First-principles data

compound	system	functional	remark	result
regular Si-Si bond with added 2 Cl near the interface of nitrided SiO2 on Si(001)	1.2 Å into the Si from interface 1	r2SCAN	one site in one model; a metastable level in HSE06; includes a wider rearrangement of the stack; the defect moves or rebonds away from this site; the same calculation in HSE06 missed its lab check	E(+2/+1) − EV, with EV of Si 0.09 eV
substitutional Pt on the Si site with added H near the Si3N4/Si(001) interface	3.9 Å into the Si from interface 1	HISS	one site in one model; one charge is only metastable; not checked against measurements	E(-1/-2) − EV, with EV of Si 1.61 eV
P substituting for Si near the interface between Si4O5N2 and Si(001)	1.0 Å into the Si from interface 1	HISS	one site in one model; a metastable level in HSE06; the same calculation in HSE06 missed its lab check	E(0/-1) − EV, with EV of Si 1.40 eV
interstitial H near the HfSiO4/Si(001) interface	0.1 Å into the Si from interface 1, the upper (001) face of Si against HfSiO4, bonded to 1 O at charge +1, bonded to 1 Si at charge -1	HSE06	one site in one model; one charge is only metastable; includes a wider rearrangement of the stack; its rebonding leaves an atom further out short of a bond; not converged with the cell's size; this method missed its lab check	E(+1/0) − EV, with EV of Si 1.93 eV; separation of the Si conduction-band bottom from the +1/0 charge-state transition level, E_CBM − ε -0.80 eV; +1/0 CTL referenced to the VBM of amorphous HfSiO4 4.68 eV; energy from the +1/0 transition level up to the amorphous HfSiO4 CBM 1.22 eV
O vacancy with 2 N in place of 2 O beside it near the interface of HfO2 on Si(001)	0.3 Å into the amorphous HfO2 from interface 1, the upper (001) face of Si against HfO2	TASK	one site in one model; a metastable level in HSE06; includes a wider rearrangement of the stack; its rebonding leaves an atom further out short of a bond; the same calculation in HSE06 missed its lab check	E(-1/-2) − EV, with EV of Si 0.66 eV
silicon vacancy (V_Si) in the vicinity of the Si(001)-Al2O3 interface	1.8 Å into the Si from interface 2, the lower (001) face of Si against Al2O3, at a site bonded to 4 Si	r2SCAN	one site in one model; a metastable level in HSE06; includes a wider rearrangement of the stack; not converged with the cell's size; the same calculation in HSE06 missed its lab check	E(+2/+1) − EV, with EV of Si 0.20 eV